Formula	Space group	Functional	Cell volume per atom [Å³/atom]
cubic SnTiO3	Pm-3m	DFT-PBE	12.4
monoclinic In2Ni3Sn2	C2/m	AM05	17.6